Computed values

6-atom Ru nanocluster on ML h-BN, adsorption only, no surface reaction by HSE06+D3(BJ)//r2SCAN+rVV10 (remark: the same calculation in r2SCAN+rVV10 missed its lab check; the program warned about an electronic state) → energy of the heaped or upright form less the flat-lying form -3.28 eV
Al_6 cluster on TiN(111) with NH at 100% of the next-layer N sites, adsorption only, no surface reaction by DFT (PBEsol) (remark: the same calculation in r2SCAN+rVV10 missed its lab check; an idealized termination) → energy of the heaped or upright form less the flat-lying form -1.60 eV
Ag_3 cluster on the clean TiC(100) surface, adsorption only, no surface reaction by r2SCAN+rVV10 (remark: this method missed its lab check) → energy of the heaped or upright form less the flat-lying form 0.06 eV
a 4-atom Au cluster on Al(111), unreacted with the surface by DFT (PBEsol) (remark: the same calculation in r2SCAN+rVV10 missed its lab check; a larger cell may hold a lower, longer shape) → energy of the heaped or upright form less the flat-lying form 0.83 eV
a 2-atom Cu cluster on fluorinated α-Al2O3(0001), with 15.3 bridging F per nm², unreacted with the surface by HSE06+D3(BJ)//r2SCAN+rVV10 (remark: the same calculation in r2SCAN+rVV10 missed its lab check) → energy of the heaped or upright form less the flat-lying form -0.02 eV
Sn_4 cluster on the clean distorted cubic TaN(100) surface, adsorption only, no surface reaction by DFT (PBEsol) (remark: the same calculation in r2SCAN+rVV10 missed its lab check; a soft, vacancy-free slab, unlike the real crystal) → energy of the heaped or upright form less the flat-lying form 0.65 eV
Sb_4 on single-layer WS2, adsorption only, no surface reaction by rev-vdW-DF2 (remark: the same calculation in r2SCAN+rVV10 missed its lab check; the flat form isn't level) → energy of the heaped or upright form less the flat-lying form -1.72 eV
a 2-atom Cu cluster on β-Si3N4(10-10) with 4.5 NH2 and 4.5 NH per nm², unreacted with the surface by HSE06+D3(BJ)//r2SCAN+rVV10 (remark: the same calculation in r2SCAN+rVV10 missed its lab check; may include a change of the surface itself; an atom lies within the surface) → energy of the heaped or upright form less the flat-lying form 0.08 eV
3-atom iridium cluster on the (0001) surface of ruthenium, adsorption only, no surface reaction by DFT (PBEsol) (remark: the same calculation in r2SCAN+rVV10 missed its lab check) → energy of the heaped or upright form less the flat-lying form 1.77 eV
2-atom molybdenum cluster on an unsupported MoS2 monolayer with one out of 16 upper-layer S atoms missing, adsorption only, no surface reaction by r2SCAN+rVV10 (remark: this method missed its lab check; only one of the forms has an atom in the vacancy; rests on an intact structure that is metastable against reacting with the surface; the flat form isn't level) → energy of the heaped or upright form less the flat-lying form 2.80 eV
a 5-atom Ru cluster on bare AlN(10-10), unreacted with the surface by rev-vdW-DF2 (remark: the same calculation in r2SCAN+rVV10 missed its lab check; a larger cell may hold a lower, longer shape) → energy of the heaped or upright form less the flat-lying form 0.57 eV
a 2-atom Cu cluster on monolayer MoTe2, unreacted with the surface by DFT (PBEsol) (remark: the same calculation in r2SCAN+rVV10 missed its lab check) → energy of the heaped or upright form less the flat-lying form 0.14 eV
Cu_3 on unpassivated Ge(100) p(2×2) (buckled-dimer reconstruction), adsorption only, no surface reaction by r2SCAN+rVV10 (remark: this method missed its lab check; may include a change of the surface itself; an atom lies within the surface) → energy of the heaped or upright form less the flat-lying form -0.20 eV
Re_2 cluster on graphene, adsorption only, no surface reaction by r2SCAN+rVV10 (remark: this method missed its lab check) → energy of the heaped or upright form less the flat-lying form -0.46 eV
supported Cu2 cluster on CH3-modified SiO2(101) (α-cristobalite phase, Si-CH3 density 4.9 nm⁻²), adsorption only, no surface reaction by DFT (PBEsol) (remark: the same calculation in r2SCAN+rVV10 missed its lab check) → energy of the heaped or upright form less the flat-lying form -0.20 eV
Pt_2 cluster on the clean MgO(100) surface, adsorption only, no surface reaction by DFT (PBEsol) (remark: the same calculation in r2SCAN+rVV10 missed its lab check) → energy of the heaped or upright form less the flat-lying form -0.10 eV